Lu3Si5/GaSb(001) stack by r2SCAN with HSE06 band edges (remark: this method failed a lab check: a barrier's change between two contacts on one III–V crystal; this method failed a lab check: a barrier's change between two nitrides or other such compounds on Si or Ge) => electron barrier 0.24 eV, hole barrier 0.30 eV
Al/CdZnTe2(001) stack by r2SCAN with HSE06 band edges (remark: this method failed a lab check: a barrier's change between two contacts on one III–V crystal; this method failed a lab check: a barrier's change between two nitrides or other such compounds on Si or Ge) => electron barrier 0.83 eV, hole barrier 0.65 eV
In replacing Ge or Si at the interface between Si0.5Ge0.5 and the Si(111) substrate, 1.95×10¹⁴ atoms/cm² by HSE06 (remark: the alloy is an ordered stand-in) => segregation energy (from the interior of Si) -0.28 eV, segregation energy (from the interior of Si0.5Ge0.5) 0.02 eV, partition energy (inside Si0.5Ge0.5 less inside Si) -0.31 eV
P63mc GaN(11-20) on Cmc21 Ca3Ti2O7(100) by r2SCAN+rVV10 => work of separation 2.39 J/m², shortest distance across 2.00 Å, interface dipole 3.47 eV